[r2SCAN+rVV10] clean (11-20) surface of AlN, neutral Sb atom on N's site, calculated in a cell of 1.07 square nanometers (remark: includes a rearrangement of the surface; charges from the smooth valence density): Bader charge of the Sb atom (in the top atomic layer) = -1.75 e, Bader charge of the Sb atom (in the second atomic layer) = -1.99 e, Bader charge of the Sb atom (in the third atomic layer) = -2.09 e, Bader charge of the Sb atom (in the fourth atomic layer) = -2.07 e
[DFT (r2SCAN)] luzonite Ga0.75Al0.25As, antimony dopant on an aluminum site, atomically ordered alloy: Q_Bader(Sb), q = +2 = 0.59 e, Q_Bader(Sb), q = +1 = 0.59 e, Q_Bader(Sb), q = 0 = 0.59 e